Q: What does PBE0@PBE give for the rubidium lutetium fluoride RbLuF4 [R-3m]?
A: The calculated energy gap is 10.09 eV.